ilmenite NiTiO3 (R-3), Fe substituting for Ni, 12.5% Fe | r²SCAN (remark: not the ground state) | cell parameter a 5.034 Å | lattice constant c 13.73 Å | average bond length at the dopant site (6 nearest neighbors) 2.082 Å | volumetric strain based on volume per atom 0.399 %
MoRu (P-6m2), neutral Ru-on-Mo antisite, under +1.6% of biaxial strain in the (0001) plane, 36-atom cell, Mo-rich | MACE-MPA-0 (machine-learned potential) | defect formation enthalpy ΔH_f -0.6 eV
orthorhombic TiTaSi2 (Immm), neutral tantalum-on-titanium antisite defect (Ta(Ti)), +1% biaxial strain in the (010) plane of the ordered structure, 32-atom supercell | GGA-PBE | mean outward relaxation of the nearest neighbours around the defect 0.029 Å | greatest distance moved by any host atom 0.062 Å
W2Mo2S7Se (Cm), neutral W vacancy (next to 4 S and 2 Se), 24-atom cell, from the pure elements | SevenNet-0+D3(BJ) (machine-learned potential) | defect formation enthalpy ΔH_f 4.6 eV
monoclinic HfSnO4 (P21/c), (0 0 1) surface plane, film thickness 10.7 Å | GGA-PBEsol | surface formation energy 1.5 J/m2
trigonal ordered Ge2.5Si0.5C (P3m1), (11-20) surface plane, film thickness 7.2 Å | GGA-PBEsol | electron affinity (EA) 4.4 eV
monoclinic VMoNi4 (C2/m) | PET-OMat-S (machine-learned potential) (remark: without LO-TO splitting) | highest Γ-point phonon frequency 284 1/cm
cubic ordered Sn0.125Si0.875C (F-43m) | LDA | polycrystalline Poisson's ratio ν (Hill average) 0.189 | empirical-model Hv 25.49 GPa | speed of sound (longitudinal, polycrystalline) 10.54 km s⁻¹ | polycrystalline shear wave velocity 6.522 km s⁻¹ | elastic Debye temperature θ_D 970.0 K | directionally averaged hole effective mass (harmonic mean) 0.652 mₑ